Compound	System	Method	Remark	C_Q (e²qQ/h) of ⁶⁷Zn [MHz]	ηQ
amorphous InGaZnO4 of low density (5.53 g/cm³)	Zn atom (bonded to 5 O; 3.31 Å from the defect) at an O vacancy holding one H (charge +1; as H on metal; the missing O was bonded to 3 In and 1 Zn; nearest metals In at 1.8 Å, In at 2.5 Å, In at 2.8 Å, In at 2.9 Å and Zn at 3.0 Å)	DFT-r2SCAN	such values missed their lab check; a learned potential made the glass	20.2	0.76